First-principles data

According to r2SCAN, the hafnium tantalum nitride Hf3Ta3N in Fd-3m has a bulk modulus K of 173 GPa.

According to r²SCAN+rVV10, the (10-10) surface of K2Ga4O7 in P-31m has a surface energy of 1.07 J/m2.

According to r²SCAN+rVV10, YSbSe3 in R3m has a heat of formation of -1.19 eV per atom.

According to r2SCAN, CuNi2O4 in Fd-3m has a largest atom-resolved magnetic moment of 0.82 Bohr magnetons, a Js of 0.17 T and an absolute value of the spin polarization at EF of 100 %.

At the r2SCAN level, the (011) surface of ScIrAl intermetallic in Pnma shows a surface energy of 1.72 J/m2.

According to r2SCAN, the palladium platinum phosphide Pd2PtP in Pnma has a crystallographic density Dx of 12.28 g cm⁻³, a formation energy with respect to competing phases of 27 meV per atom, a cohesive energy of 4.76 eV per atom and a DOS at EF of 0.37 per eV per atom.

According to the study of adsorption in HSE06+D4 (starting from r²SCAN's structures), the (100) surface of calcium nickel antimonide CaNi3Sb2 in C2/m (remark: on one of two sides that nearly tie) has an E_ads(H) from HSE06+D4 of -0.49 eV and a hydrogen adsorption energy minus CH3 adsorption energy from HSE06 with the D4 dispersion correction of -1.20 eV.

At the r2SCAN level, Li2AgAl in F-43m shows a magnetization M of 0.00 μ_B/atom.

According to r²SCAN+D4, the (100) surface of bcc Ta has a WF of 3.78 eV. Measurements on the (100) surface of Ta (Im-3m) find a work function of 4.15 eV (bcc, (100) face, mean of published values).

At the r2SCAN level, ordered Cu2Cd0.5Zn0.5SiS4 in P-42m shows a bulk modulus K of 85 GPa.

At the r2SCAN level, ordered In0.125Al0.875TiN2 in P-1 (spin-paired calculation) shows a crystallographic density Dx of 5.13 g cm⁻³, a cohesive energy of 5.85 eV per atom and a DOS at EF of 0.341 per eV per atom.

According to r²SCAN+rVV10, SmGa2 intermetallic in P6/mmm has a modulus of elasticity in shear of 66 GPa and an elastic modulus of 156 GPa.

According to HSE06, the gadolinium scandium oxide Gd3Sc5O12 in Ia-3d has a theoretical smallest direct gap of 5.57 eV.

According to r2SCAN, MoNi2Ir in Pnma has an elongation of the equilibrium morphology of 1.03, a flatness of the minimum-surface-energy crystal shape of 1.03, an average surface energy of the equilibrium crystal shape of 2.69 J/m2, an E_f of a 5 nm nanoparticle of 0.092 eV per atom and a sphericity of the Wulff shape of 0.95.

According to the study of doping limits (r²SCAN, against HSE06's band edges), ordered Mg0.75Zn0.25O in Pm-3m has an E_pin(p-type) − E_VBM of -0.25 eV and an n-type doping limit below the CBM of 0.81 eV.

According to r2SCAN, Mg8PdPt2 in Immm has a magnetization M of 0.00 μ_B/atom.

At the r2SCAN level, the (111) surface of terbium rhodium arsenide Tb4Rh7As6 in Im-3m shows a ΔE_H* (r2SCAN) of -0.65 eV, a *CO adsorption energy ΔE from r2SCAN of -1.932 eV and a r²SCAN adsorption energy difference ΔE_H − ΔE_CO of 1.29 eV.

At the r2SCAN level, Re2Al intermetallic in I4/mmm shows a heat of formation of -0.31 eV per atom.

According to r2SCAN, the beryllium palladium selenide Be35PdSe36 in Cm has a heat of formation of -0.82 eV per atom.

According to r2SCAN, MgTi16Fe15 in Fm-3m has a volume per atom of 12.9 Å^3/atom.

According to r2SCAN, a neutral Nb vacancy in HfNbO4 in C2/m (Nb-rich) has a formation enthalpy of 2.07 eV.

At the r²SCAN's harmonic phonons level, Ca2Si5N8 in Cc shows a zero-point correction to Eg from r2SCAN phonons, excluding lattice expansion of -451 meV and a fixed-cell band-gap renormalisation at 300 K using r2SCAN phonons of -536 meV.

At the r2SCAN level, the lanthanum rhodium oxide LaRhO3 in Cmcm shows a crystallographic density Dx of 7.80 g cm⁻³, a formation energy with respect to competing phases of 65 meV per atom and a cohesive energy of 5.90 eV per atom. As measured, LaRhO3 (perovskite, Pnma) has a density of 7.866 g/cm³ (from unit-cell volume).

According to r²SCAN+rVV10, La4ThBi5 intermetallic in I4/m has a modulus of elasticity in shear of 32 GPa and an elastic modulus of 82 GPa.